Calculated properties

DFT-r2SCAN predicts that Cr4Si3 (Pna21, #33) has a theoretical band gap of 0.00 eV. DFT-r2SCAN gives Mg3Sr2O5 (Cmcm, #63) a theoretical band gap of 4.28 eV. DFT-r2SCAN predicts that ZnGa2GeAs4 (I-42m) has a theoretical band gap of 0.77 eV. DFT-r2SCAN gives Mn3TiN3 (P4/nmm) a theoretical band gap of 0.00 eV. DFT-r2SCAN predicts that Ni3Sc3Y2 (Pccn, #56) has a theoretical band gap of 0.00 eV. DFT-r2SCAN gives GeTcO4 (P21/c, #14) a theoretical band gap of 1.41 eV. r2SCAN+U gives Cu3Mg4Fe3Sb2O15 (P-62m) a theoretical band gap of 0.81 eV. DFT-HSE06 predicts that ordered Rb0.5Li0.5NO3 (I-42d, #122) has a theoretical band gap of 5.41 eV. r2SCAN+rVV10 gives AuTiP (Pm, #6) a theoretical band gap of 0.00 eV. r2SCAN0 gives BeF2 (P21/c) a theoretical band gap of 11.89 eV. r2SCAN+U+rVV10 predicts that Mn2F5 (C2/c, #15) has a theoretical band gap of 0.82 eV. r2SCAN+U gives MoTaMn2O6 (R3, #146) a theoretical band gap of 3.15 eV.